According to HSE, Ta<sub>2</sub>W<sub>3</sub>Mn (space group R-3m) (in the unit cell of Ta<sub>2</sub>V<sub>3</sub>Mn) has a lowest optical phonon at the zone centre (negative if imaginary) of 118.2 cm⁻¹.